Compound	Space group	System	Functional	Remark	Result	expt.
Hf3ZrC4	P4/mmm	-	PET-MAD-S 1.6 (machine-learned potential)	-	formation enthalpy -1.10 eV atom⁻¹	-
MgCu2ZnO4	No. 47	-	MACE-MPA-0 (machine-learned potential)	-	G_VRH 47.92 GPa; Hill Young's modulus EH 131.5 GPa; Poisson's ratio (Hill) 0.372; longitudinal sound velocity vl (polycrystalline) 6.267 km s⁻¹; transverse acoustic velocity vT in polycrystalline form 2.828 km s⁻¹; Debye characteristic temperature from elastic data 444.8 K	-
Zn6S5Se	No. 156	-	PET-MAD-S 1.6 (machine-learned potential)	-	V/N 20.1 Å^3/atom	-
CrCoBr4	No. 65	pressure: 6 GPa	SevenNet-l3i5 (machine-learned potential)	-	V/N 22.3 Å^3/atom	-
YGaAl2O6	No. 6	-	RPBE	doubtful: it includes the strain energy of another functional's geometry	formation enthalpy -2.50 eV atom⁻¹	-
portlandite CaH2O2	-	ε_biax = +0.75% in the (0001) plane	PBE0	-	calculated direct gap Eg,dir 6.691 eV	-
rock-salt sodium hydride	-	ε_biax = -1% in the (001) plane	AM05	-	average high-frequency dielectric constant 3.218; mean long-wavelength refractive index 1.794; linear birefringence (e-ray index minus o-ray index) 0.009	unstrained NaH (B1, Fm-3m): refractive index 1.47 (at 589 nm)
AlBiFe2O6	No. 146	pressure: 3 GPa	DFT (PBEsol)	-	maximum spin magnetic moment on a single atom 3.677 μ_B	-
AgCuAu2Sn2	No. 71	+0.75% [001] uniaxial strain	DFT (PBE)	-	unit cell dimension a 4.027 Å; length of lattice vector b 4.274 Å; unit-cell parameter c 13.88 Å; mass density 11.15 g/cm^3; avg. NN distance rNN 2.785 Å; d_min(Sn–first shell) 2.792 Å	-
MoRu2Co	P4/mmm	-	MACE-MPA-0 (machine-learned potential)	-	G_VRH 135.7 GPa; Hill Young's modulus EH 350.8 GPa; second-order elastic constant C11 422.6 GPa; second-order elastic constant C12 198.1 GPa; second-order elastic constant C13 229.4 GPa; second-order elastic constant C33 384.5 GPa	-
ScInN2	No. 141	-	MACE-MPA-0 (machine-learned potential)	-	V/N 12.2 Å^3/atom	-
CdZnSc4O8	No. 216	-	PBE0	-	calculated direct gap Eg,dir 5.534 eV	-
CoF2	P42/mnm	-	r2SCAN+rVV10	-	calculated direct gap Eg,dir 1.775 eV	-
FeNiO2	No. 12	+1% [010] uniaxial strain	RPBE	doubtful: the average over energy may be far from the value at the Fermi level itself, and can even change the other way	D(E) averaged from about 0.4 eV below to about 0.4 eV above EF 0.770 states/eV per atom	-
ZrTiN2	No. 123	-	DFT (PBE)	-	B0 256 GPa	-
Mg5ZnO6	No. 65	pressure: 5 GPa	DFT (PBEsol)	-	me* 0.33 m0	-
Ga2Si2O7	C2/c	on the lattice of Al2Si2O7	DFT (PBEsol)	-	avg. NN distance rNN 1.654 Å; Ga-site bond length averaged over the 5 nearest neighbours 1.896 Å	-
rhombohedral YOF	R-3m	+2.4% biaxial strain in the (0001) plane	DFT (PBEsol)	-	harmonic mean of the directional hole effective masses 2.430 m0; average of the two in-plane principal stresses (tension taken as positive) 5.529 GPa	-
ThNi5	P6/mmm	-	DFT (PBEsol)	without LO-TO splitting	highest Γ-point phonon frequency 321 cm⁻¹	-
Sc2Ge2S5	P-3m1	-	rev-vdW-DF2	-	harmonic mean of the directional hole effective masses 0.547 m0	-
WMo3SeTe7	No. 156	ε_biax = -1.5% in the (0001) plane	rVV10	-	V/N 25.3 Å^3/atom	-
HfZr3W2N6	No. 164	-	DFT (PBEsol)	-	D(E) averaged from about 0.4 eV below to about 0.4 eV above EF 0.390 states/eV per atom	-
Sr2NbTiO6	P4/mmm	+3% biaxial strain in the (001) plane	DFT (PBEsol)	-	D(E) averaged from about 0.2 eV below to about 0.2 eV above EF 0.217 states/eV per atom; E_strain 26.66 meV atom⁻¹; average of the two in-plane principal stresses (tension taken as positive) 10.67 GPa	-
TiNbGe4	No. 22	pressure: 20 GPa	r2SCAN meta-GGA	-	D(E) averaged from about 0.2 eV below to about 0.2 eV above EF 0.253 states/eV per atom	-
NiCoB2	No. 11	-	PET-OMat-S (machine-learned potential)	-	formation enthalpy -0.31 eV atom⁻¹	-
Cs2CoS2	Ibam	-	DFT-LDA	-	net spin moment 0.60 μ_B/atom	-
Ni3AuCu2Sn2	Pm	+1.2% biaxial strain in the (001) plane	PET-OMat-S (machine-learned potential)	-	E_strain 1.910 meV atom⁻¹; average of the two in-plane principal stresses (tension taken as positive) 1.815 GPa	-
LiAgAsCl	Pmmn	-	DFT (PBEsol)	-	unit cell dimension a 4.676 Å; length of lattice vector b 4.684 Å; unit-cell parameter c 7.188 Å; mass density 4.750 g/cm^3; avg. NN distance rNN 2.478 Å	-
dhcp gold	-	-	DFT (PBEsol)	-	DOS at the Fermi level 0.298 states/eV per atom	-
In3Na5O4	No. 3	-	HSE06 hybrid DFT	-	calculated band gap 0.00 eV	-
BaSrHf2O6	No. 123	ε_biax = +1.5% in the (001) plane	DFT (PBEsol)	-	unit cell dimension a 4.187 Å; unit-cell parameter c 8.196 Å; mass density 7.835 g/cm^3; avg. NN distance rNN 2.237 Å; d_min(O–first shell) 2.024 Å; longest center-to-vertex distance in the O coordination polyhedron 2.094 Å	-
Nb4SiCN2	No. 12	-	SCAN	-	D(E) averaged from about 0.2 eV below to about 0.2 eV above EF 0.363 states/eV per atom	-